Computed values

compound & case & functional & summed spin population Σρ(As) [electrons] & summed spin population Σρ(B) [electrons] & summed spin population Σρ(Ga) [electrons] \\
\hline
cubic gallium(III) arsenide & V(Ga)–B(Ga) center, q = -2, S = 1/2, approximate Cs symmetry & PBEsol on HSE06 geometries & 0.83 & 0.01 & 0.15 \\